{"formula": "MnHfGe", "sg": "P-62m, no. 189", "case": "(10-10) face, film thickness 17.0 Å", "xc": "r²SCAN", "remark": "doubtful", "E_vac − EF [eV]": 3.65}
{"formula": "HfTe3", "case": "neutral tellurium vacancy (next to 4 Hf) in a sheet, 32-atom supercell", "xc": "GGA-PBE", "remark": "doubtful", "E_vac − EF [eV]": 4.97}
{"formula": "WTe2", "case": "Sb substituting for W in a sheet, 1 in 12", "xc": "DFT-LDA", "E_vac − EF [eV]": 4.68}
{"formula": "vulcanite (CuTe)", "case": "sheet, 1 monolayer", "xc": "DFT-LDA", "E_vac − EF [eV]": 4.57}
{"formula": "CuAl2-type CrSb2", "case": "(101) face, film thickness 6.5 Å", "xc": "GGA-PBE", "E_vac − EF [eV]": 4.47}
{"formula": "WC-type NbN", "sg": "P-6m2, no. 187", "case": "(11-20) face, film thickness 7.4 Å", "xc": "GGA-PBE", "E_vac − EF [eV]": 4.04, "lab value": "NbN (phase not stated): work function 3.92 eV"}
{"formula": "BiSn", "sg": "I-4m2, no. 119", "case": "(100) face, film thickness 18.6 Å", "xc": "GGA-PBEsol", "remark": "doubtful", "E_vac − EF [eV]": 3.92}
{"formula": "MoCrCN", "sg": "P3m1, no. 156", "case": "(11-20) face, film thickness 4.2 Å", "xc": "GGA-PBE", "remark": "doubtful", "E_vac − EF [eV]": 4.33}